Calculated properties

When Se substituting for S (3-fold site) in a sheet of Sc2S3 (1 in 21) is calculated with HSEsol, the ionization energy is 7.72 eV.

We ran r2SCAN on a (001) slab of MgBaS2 (about 9 Å thick (on the ordered crystal's own axes), with Ca for the outermost Ba) and found that its ionization energy is 5.22 eV.

We ran HSE06 on the KNO2 (001) surface (#14) (13.4 Å film) and found that its ionization energy is 6.16 eV.

When the ordered Cd0.25Zn0.75Te (010) surface (#8) (4.4 Å film) is calculated with r2SCAN, the ionization energy is 5.62 eV.

We ran MS0 on the HgCd2Mg2Te5 (100) surface (#44) (9.2 Å film) and found that its ionization energy is 5.60 eV.

We ran TM on the TiZnO3 (110) surface (#2) (11.7 Å film) and found that its ionization energy is 6.09 eV.

When neutral V_F (next to 2 Ni) in a sheet of Bi2NiF8 (33-atom cell) is calculated with r2SCAN (remark: doubtful), the ionization energy is 4.90 eV.

We ran PBEsol on the (001) surface of SnGe2 (Imma) (9.0 Å film, hydrogen-capped) and found that its ionization energy is 4.22 eV.

We ran N12-SX on the CdS (110) surface (#136) (12.5 Å film) and found that its ionization energy is 4.92 eV. Experimentally, CdS (phase not stated) has an ionisation energy of 6.7 eV (single crystal, (110) face, 1x1 surface).

We ran r2SCAN on the (100) surface of Ba2CdB2O6 (C2/m) (4.2 Å film) and found that its ionization energy is 3.87 eV.

When a (100) slab of MgCaSb2 (about 9 Å thick ({100} on the underlying tetragonal axes), with Cd for the outermost Mg) is calculated with HISS, the ionization energy is 4.24 eV.

When an atomically thin sheet of Sn2HfS3Se3 (#146) (3 layers) is calculated with r²SCAN+D3(BJ)-ATM (remark: doubtful), the ionization energy is 6.11 eV.